hexagonal Ti2SiGe [No. 187], (010) face, 3.5-Å-thick slab by revPBE (remark: doubtful) => electronic DOS in a window of about ±0.2 eV centered on the Fermi energy 0.450 states/eV per atom
orthorhombic MoTi [No. 65], (010) face, 16.4-Å-thick slab by DFT (PBE) => electronic DOS in a window of about ±0.2 eV centered on the Fermi energy 1.198 states/eV per atom
Pt2Mo-type Ni2V [No. 71], (001) face, 7.5-Å-thick slab by DFT (r2SCAN) => electronic DOS in a window of about ±0.2 eV centered on the Fermi energy 1.365 states/eV per atom
monoclinic CuCoTe4 [No. 14], (001) face, 6.3-Å-thick slab by vdW-DF => electronic DOS in a window of about ±0.2 eV centered on the Fermi energy 0.620 states/eV per atom
tetragonal PbZnPdRu [No. 99], (110) face, 11.4-Å-thick slab by DFT (PBEsol) => electronic DOS in a window of about ±0.2 eV centered on the Fermi energy 0.603 states/eV per atom
YAuGe [P63mc], (11-20) surface, 9.0 Å film by DFT (PBE) (remark: doubtful) => electronic DOS in a window of about ±0.2 eV centered on the Fermi energy 0.279 states/eV per atom
tetragonal indium metal (In) [No. 139], (001) face, 18.3-Å-thick slab by DFT (PBEsol) (remark: doubtful) => electronic DOS in a window of about ±0.2 eV centered on the Fermi energy 0.583 states/eV per atom
body-centered cubic elemental tantalum, (110) face, 13.9-Å-thick slab by DFT (PBEsol) => electronic DOS in a window of about ±0.2 eV centered on the Fermi energy 1.246 states/eV per atom
monoclinic TaGaTe4 [No. 10] by PBE+rVV10L => electronic DOS in a window of about ±0.2 eV centered on the Fermi energy 0.513 states/eV per atom
tetragonal VTiO4 [No. 119], (100) face, 5.7-Å-thick slab by DFT (PBEsol) => electronic DOS in a window of about ±0.2 eV centered on the Fermi energy 0.295 states/eV per atom, degree of spin polarisation around EF 78.32 %, largest atomic spin magnetic moment 0.815 μ_B
orthorhombic NbTaN2 [No. 44], (100) face, 5.9-Å-thick slab by DFT (PBE) => electronic DOS in a window of about ±0.2 eV centered on the Fermi energy 0.628 states/eV per atom
tetragonal CuAgTi4 [No. 123], (110) face, 6.2-Å-thick slab by DFT (PBEsol) => electronic DOS in a window of about ±0.2 eV centered on the Fermi energy 1.765 states/eV per atom
monoclinic Ta3Ge5Si [No. 5], (001) face, 20.3-Å-thick slab by DFT (PBE) => electronic DOS in a window of about ±0.2 eV centered on the Fermi energy 0.478 states/eV per atom
monoclinic VBiS2Se2 [No. 6], free-standing 2D crystal, 2-layer slab by DFT (LDA) (remark: doubtful) => electronic DOS in a window of about ±0.2 eV centered on the Fermi energy 0.276 states/eV per atom
face-centered cubic elemental ruthenium, (111) face, 11.0-Å-thick slab by WC => electronic DOS in a window of about ±0.2 eV centered on the Fermi energy 1.298 states/eV per atom
orthorhombic CdPt2CaSr [No. 44], (010) face, 11.7-Å-thick slab by DFT (PBEsol) => electronic DOS in a window of about ±0.2 eV centered on the Fermi energy 0.426 states/eV per atom
orthorhombic Pd2GeSi [No. 31], (100) face, 7.0-Å-thick slab by DFT (PBE) => electronic DOS in a window of about ±0.2 eV centered on the Fermi energy 0.392 states/eV per atom
rhombohedral AlTa [No. 166] by DFT (PBEsol) => electronic DOS in a window of about ±0.2 eV centered on the Fermi energy 0.639 states/eV per atom, average vF 4.734 10⁵ m/s
rhombohedral CrTiC2 [No. 166], (11-20) face, 8.8-Å-thick slab by DFT (PBEsol) (remark: doubtful) => electronic DOS in a window of about ±0.2 eV centered on the Fermi energy 0.459 states/eV per atom
C54 titanium disilicide, (001) face, 8.6-Å-thick slab by revPBE => electronic DOS in a window of about ±0.2 eV centered on the Fermi energy 0.804 states/eV per atom
rhombohedral GeIn2Te4 [No. 166], free-standing 2D crystal, 2-layer slab by LDA (VWN) (remark: doubtful: the result may owe much to the strain of another method's geometry) => electronic DOS in a window of about ±0.2 eV centered on the Fermi energy 0.251 states/eV per atom
Ni2GeSi [P21], (100) surface, 14.0 Å film by revPBE => electronic DOS in a window of about ±0.2 eV centered on the Fermi energy 0.429 states/eV per atom
tetragonal NbVO4 [No. 113], (100) face, 4.7-Å-thick slab by RPBE => electronic DOS in a window of about ±0.2 eV centered on the Fermi energy 0.404 states/eV per atom, degree of spin polarisation around EF 99.99 %, largest atomic spin magnetic moment 1.769 μ_B
monoclinic MoNbS4 [No. 12], free-standing 2D crystal, 1L by vdW-DF-C09 => electronic DOS in a window of about ±0.2 eV centered on the Fermi energy 0.508 states/eV per atom